Calculations on Ga-site Hg in monoclinic InGaZnO4 [#10] (ordered cations, spin moment of 1 μB in the 0 charge state and 0 μB in the -1 charge state) with r2SCAN + one-dimensional multiphonon theory with HSE06 coupling (remark: such values missed their lab check badly, and real capture can be far faster) yield a direct multiphonon electron capture cross-section at 300 K, charge state 0 of 6.6e-16 cm².

Calculations on O-site C in baddeleyite-type HfO2 (O site type: 3 × Hf at mean 2.08 Å, spin polarization 0 μB at q = +4 and 1 μB at q = +3, metastable minimum used for q = +4) with HISS + one-dimensional multiphonon theory with HSE06 coupling (remark: it has rearranged away from the named sites; from an extrapolated curve; other routes probably dominate; such values missed their lab check badly, and real capture can be far faster) yield a direct multiphonon electron capture cross-section at 300 K, charge state +4 of 1.6e-22 cm².

With HSE06 + one-dimensional multiphonon theory, we obtain for a substitutional Al dopant adjacent to a substitutional Au dopant in c-Si (M_tot = 2 μ_B at q = 0, M_tot = 1 μ_B at q = -1) (remark: the spin is unsure; from an extrapolated curve; other routes probably dominate; such values missed their lab check badly, and real capture can be far faster) a direct multiphonon electron capture cross-section at 300 K, charge state 0 of 6.1e-21 cm², a direct multiphonon electron capture cross-section at 150 K, charge state 0 of 1.9e-23 cm², a direct multiphonon electron capture cross-section at 450 K, charge state 0 of 1e-19 cm², a direct multiphonon rate coefficient for electron capture at T = 300 K into the defect with initial charge q = 0 of 1.3e-13 cm³/s, an activation energy of the electron capture cross-section near 300 K, charge state 0 of 0.20 eV and a direct multiphonon-emission cross section for valence-band hole capture at 300 K, q = -1 of 3.8e-18 cm².

With HSE06 + one-dimensional multiphonon theory, we obtain for N-site As adjacent to a H interstitial in wurtzite GaN [#186] (spin magnetic moments of 1 and 0 μB in charge states 0 and -1, respectively, metastable in charge state 0) (remark: one charge is never the lowest (negative U); such values missed their lab check badly, and real capture can be far faster) a direct multiphonon electron capture cross-section at 300 K, charge state 0 of 2.7e-15 cm², a direct multiphonon electron capture cross-section at 150 K, charge state 0 of 1.9e-15 cm², a direct multiphonon electron capture cross-section at 450 K, charge state 0 of 3.6e-15 cm², a direct multiphonon rate coefficient for electron capture at T = 300 K into the defect with initial charge q = 0 of 7.1e-08 cm³/s and an activation energy of the electron capture cross-section near 300 K, charge state 0 of 0.02 eV.

With DD-r2SCAN + one-dimensional multiphonon theory with HSE06 coupling, we obtain for a W interstitial in 4H-SiC [#186] (M_tot = 0 μ_B at q = +2, M_tot = 1 μ_B at q = +1) (remark: depends on where the coupling is taken; such values missed their lab check badly, and real capture can be far faster) a direct multiphonon-emission cross section for valence-band hole capture at 300 K, q = +1 of 3.6e-22 cm².

Calculations on Si-site Rh in beta-Si3N4 [#176] (M_tot = 1 μ_B at q = 0, M_tot = 2 μ_B at q = -1) with DD-r2SCAN + one-dimensional multiphonon theory with HSE06 coupling (remark: from an extrapolated curve; other routes probably dominate; such values missed their lab check badly, and real capture can be far faster) yield a direct multiphonon-emission cross section for valence-band hole capture at 300 K, q = -1 of 5.7e-21 cm².